Calculated properties

| Crystal | System | Theory | Remark | Overall mean magnitude of the ⁶⁷Zn NMR quadrupolar coupling C_Q [MHz] | Average magnitude of C_Q(⁶⁷Zn) for the 13 Zn atoms bonded to 4 O [MHz] | Average magnitude of C_Q(⁶⁷Zn) for the 10 Zn atoms bonded to 5 O [MHz] |
|---|---|---|---|---|---|---|
| non-crystalline InGaZnO4 | 24 Zn atoms, quenched, defect-free, sample ID 5 | DFT (r2SCAN) | such values missed their lab check; a learned potential made the glass | 19.5 | 21.2 | 17.6 |